First-principles data

tetragonal W2MoPd (P4/mmm, #123) | r2SCAN meta-GGA | basal-plane resistivity scaling figure of merit (ρ0λ): 8.945 10⁻¹⁶ Ω m² | ρλ product along [001]: 7.177 10⁻¹⁶ Ω m²
RuNiRh (I4mm) | r2SCAN+rVV10 | basal-plane resistivity scaling figure of merit (ρ0λ): 4.566 10⁻¹⁶ Ω m² | ρλ product along [001]: 6.346 10⁻¹⁶ Ω m²
hexagonal LaZr3 (P-6m2, #187) | r2SCAN meta-GGA | basal-plane resistivity scaling figure of merit (ρ0λ): 13.62 10⁻¹⁶ Ω m² | ρλ product along [001]: 20.85 10⁻¹⁶ Ω m²
tetragonal TiNiGe (P4/nmm, #129) | GGA-PBEsol | basal-plane resistivity scaling figure of merit (ρ0λ): 31.34 10⁻¹⁶ Ω m² | ρλ product along [001]: 23.75 10⁻¹⁶ Ω m² | ν (Hill average): 0.286 | polycrystalline longitudinal sound velocity: 6.165 km/s | polycrystalline transverse sound velocity: 3.377 km/s | Debye characteristic temperature from elastic data: 468.5 K
trigonal CaLaAl2Si2 (P-3m1, #164) | GGA-PBEsol | basal-plane resistivity scaling figure of merit (ρ0λ): 17.70 10⁻¹⁶ Ω m² | ρλ product along [001]: 26.71 10⁻¹⁶ Ω m² | ν (Hill average): 0.208 | polycrystalline longitudinal sound velocity: 6.058 km/s | polycrystalline transverse sound velocity: 3.680 km/s | Debye characteristic temperature from elastic data: 432.5 K
rhombohedral Ti2NP (R3m, #160), on the lattice of Ti2NAs | GGA-PBEsol | basal-plane resistivity scaling figure of merit (ρ0λ): 49.14 10⁻¹⁶ Ω m² | ρλ product along [001]: 47.61 10⁻¹⁶ Ω m²
TiNiAl2 (P4/mmm) | r2SCAN meta-GGA | basal-plane resistivity scaling figure of merit (ρ0λ): 13.15 10⁻¹⁶ Ω m² | ρλ product along [001]: 13.90 10⁻¹⁶ Ω m²
trigonal Hf2N (P-3m1, #164) | GGA-PBEsol | basal-plane resistivity scaling figure of merit (ρ0λ): 11.11 10⁻¹⁶ Ω m² | ρλ product along [001]: 8.932 10⁻¹⁶ Ω m²